DFT results

YbPt<sub>2</sub> (Fd-3m) was studied in r2SCAN-L, where its formation enthalpy equals -1.17 eV atom⁻¹.

Within DFT (LDA), HfSnPt<sub>2</sub>Se<sub>8</sub> (P2/m) (remark: doubtful: it includes the strain energy of another functional's geometry) is found to have a formation enthalpy of -0.56 eV atom⁻¹.

NiCo<sub>2</sub>CuAl<sub>4</sub> (R-3m) was studied in LAK (remark: doubtful: it includes the strain energy of another functional's geometry), where its formation enthalpy equals -0.36 eV atom⁻¹.

Within DFT-HSE06, Cu<sub>6</sub>AgAuZn<sub>4</sub> (I4/mmm) (remark: doubtful: it includes the strain energy of another functional's geometry) is found to have a formation enthalpy of -0.08 eV atom⁻¹.

Within DFT-r2SCAN, Pt<sub>5</sub>Cu<sub>7</sub> (Cm) (remark: doubtful: it includes the strain energy of another functional's geometry) is found to have a formation enthalpy of -0.12 eV atom⁻¹.

HfZr<sub>2</sub>PdNi<sub>3</sub>As<sub>4</sub> (Pm) was studied in DFT (LDA) (remark: doubtful: it includes the strain energy of another functional's geometry), where its formation enthalpy equals -0.80 eV atom⁻¹.

TaTiIr<sub>10</sub> (Pmmm) was studied in DFT (LDA) (remark: doubtful: it includes the strain energy of another functional's geometry), where its formation enthalpy equals -0.41 eV atom⁻¹.

Within DFT-r2SCAN, SrNbB4 (P6/mmm) is found to have a formation enthalpy of -0.43 eV atom⁻¹.

Within MS0, ordered Sn<sub>0.8</sub>Ge<sub>0.2</sub>Te (I4) (remark: doubtful: it includes the strain energy of another functional's geometry) is found to have a formation enthalpy of -0.20 eV atom⁻¹.

Within PET-OMAD-S (machine-learned potential), V<sub>5</sub>AlC<sub>2</sub> (P-6m2) is found to have a formation enthalpy of -0.43 eV atom⁻¹.

Hf<sub>2</sub>Ti<sub>4</sub>NiSb (Pm) was studied in DFT-PBEsol, where its formation enthalpy equals -0.25 eV atom⁻¹.

thortveitite (scandium disilicate) was studied in MS2 (remark: doubtful: it includes the strain energy of another functional's geometry), where its formation enthalpy equals -3.34 eV atom⁻¹.

Within SOGGA, LaFe12 (I4/mmm) (remark: doubtful: it includes the strain energy of another functional's geometry) is found to have a formation enthalpy of 0.14 eV atom⁻¹.

NbWIrCu (Pmm2) was studied in WC (remark: doubtful: it includes the strain energy of another functional's geometry), where its formation enthalpy equals -0.12 eV atom⁻¹.

Within DFT-PBEsol, Ir2Ni4Sn2C (P4/mmm) is found to have a formation enthalpy of -0.08 eV atom⁻¹.

Cs<sub>2</sub>NaVClF<sub>5</sub> (I4mm) was studied in DFT-PBEsol, where its formation enthalpy equals -2.65 eV atom⁻¹.